[r2SCAN-D4//ωB97X-D3(BJ)] gaseous CF2I, name: difluoroiodomethyl radical: adiabatic ionisation energy = 8.17 eV
[CCSD(T)//ωB97X-D3(BJ)] gaseous CH2SH, name: sulfanylmethyl radical: adiabatic ionisation energy = 7.51 eV, EA_adiab = 0.55 eV
[CCSD(T)//ωB97X-D3(BJ)] gaseous IrCl2Br, name: bromodichloroiridium (remark: not checked against measurements; a ground state's spin is unsure): adiabatic ionisation energy = 9.48 eV, EA_adiab = 3.43 eV, vertical detachment energy of the anion = 3.56 eV
[B2GP-PLYP-D3(BJ)//ωB97X-D3(BJ)] gaseous VO(OiPr)3, name: triisopropoxooxovanadium (remark: not checked against measurements): adiabatic ionisation energy = 8.97 eV, VEA = -0.38 eV, EA_adiab = 0.87 eV, vertical detachment energy of the anion = 1.67 eV